{"formula": "amorphous Ga-Zn oxide (Ga:Zn = 1:5)", "case": "Zn atom (bonded to 3 O; to 4 O without the defect; 2.44 Å from the defect) at an O vacancy (charge 0; the missing O was bonded to 1 Ga and 3 Zn; nearest metals Zn at 1.6 Å, Ga at 1.6 Å, Zn at 2.4 Å, Zn at 2.4 Å and Ga at 3.2 Å)", "xc": "HSE06 on r2SCAN geometries", "remark": "such values missed their lab check; a learned potential made the glass", "⁶⁷Zn NQCC (C_Q) [MHz]": 46.7}
{"formula": "antipolar orthorhombic (Pbca) ZrO2 with Lu on 6.25% of the cation sites and compensating vacancies on 1.56% of the O sites", "case": "clamped to the polar phase's (111) plane at +2% biaxial strain, in its own lowest orientation, one quasi-random Zr30Lu2O63 cell", "xc": "DFT-r2SCAN", "remark": "not checked against measurements", "minimum pseudocubic lattice parameter [Å]": 5.107, "middle pseudocubic lattice parameter [Å]": 5.163, "pseudocubic long-axis length [Å]": 5.313}
{"formula": "the gas-phase ligand exchange TaH2(CH3)Cl2 + AlH3 → TaH3Cl2 + AlH2(CH3)", "xc": "collision-limit rate theory on CCSD(T)//ωB97X-D3(BJ)", "remark": "not checked against measurements; no saddle was found, and the real rate may be far lower; the pair may be trapped as a complex", "log10 of an upper limit on the rate constant (cm³ molecule⁻¹ s⁻¹) at 100 °C in the high-pressure limit": -9.4, "log10 of an upper limit on the rate constant (cm³ molecule⁻¹ s⁻¹) at 200 °C in the high-pressure limit": -9.3, "log10 of an upper limit on the rate constant (cm³ molecule⁻¹ s⁻¹) at 300 °C in the high-pressure limit": -9.3, "log10 of an upper limit on the rate constant (cm³ molecule⁻¹ s⁻¹) at 400 °C in the high-pressure limit": -9.2}
{"formula": "F-43m BAs host with tin incorporated at 1.56% of the boron lattice positions (5.7×10²⁰ cm⁻³)", "case": "neutral dopants arranged periodically, fixed undoped r2SCAN cell, without spin-orbit interaction", "xc": "LAK on r2SCAN geometries", "remark": "the same calculation in HSE06 missed its lab check", "Fermi energy measured from the top of the valence band [eV]": 1.807, "optical effective mass of electrons m*_opt [mₑ]": 0.340, "Drude plasma frequency [eV]": 1.52}